We ran PBEsol on r²SCAN+rVV10 geometries on t-ZrO$_{2}$(100) (space group P42/nmc) between Ta-terminated TaN(111) electrodes in short circuit (8 cation planes, clamped to the polar-phase lattice, pseudocubic indexing, fourfold axis in-plane along the polar phase's long axis, rock-salt TaN electrodes lattice-matched to the film, ideally abrupt, monodomain) (remark: not checked against measurements; an electrode reconstructed; an electrode reconstructed in the reference capacitor) and found that its energy relative to the same capacitor with a polar film is 5 meV per formula unit.